Q: What does a mean-field microkinetic model on rev-vdW-DF2 (worse than guessing on published processes) give for Mo(110) surface under thermal ALD of Mo with Mo(CO)6, O3 and H2 supplied in turn (doses: 10 Pa for 2 s then 100 Pa for 10 s then 100 Pa for 10 s, with 5 s purges) (remark: this model missed its lab check; the model has no sink for the precursor's carbon, so any that stays limits growth; saturation is unsure, as dense layers rebuild the surface; self-limited growth, with solid MoO2 favoured)?
A: The net Mo growth per cycle (100 °C) is 2.6 atoms/nm².